Calculated properties

Compound  Theory  Remark  Activation barrier from the separately adsorbed reactants [eV]
the reaction Al(CH3)2* + RuCl2(CO)3* → Al(CH3)2Cl* + RuCl(CO)3* on Ru(0001)  r2SCAN+rVV10//rev-vdW-DF2  the same calculation in rev-vdW-DF2 missed its lab check; only an estimate, as no saddle converged  0.08
reaction of adsorbed Al(CH₃)₃ with adsorbed MoO₂Br₂ to form adsorbed Al(CH₃)₃Br and MoO₂Br on Mo(111)  RPBE//rev-vdW-DF2  close to its periodic image, so may depend on the cell's size; a much lower path may exist; only an estimate, as no saddle converged; further bonds break past the saddle  2.70
the reaction cyclo[C(CHCH3)CHCHCHCH]* + O* → cyclo[C(CHCH2)CHCHCHCH]* + OH* on Ir(111)  rev-vdW-DF2  this method missed its lab check; a lower path, on which other bonds change too, may exist  1.58